| crystal | space group | case | method | theoretical band gap [eV] |
|---|---|---|---|---|
| CoCaF6 | R-3m | on the lattice of BaCoF6 | HSE06 | 2.68 |
| ReNb2S4Se2 | P3m1 | - | HSE06+D3(BJ) | 0.00 |